Computed values

Crystal; Symmetry; Case; Functional; Closest oxygen–boron distance, charge state 0 [Å]
tetraboron carbide; Cm, monoclinic; oxygen in an interstitial position (O_i); r2SCAN; 1.38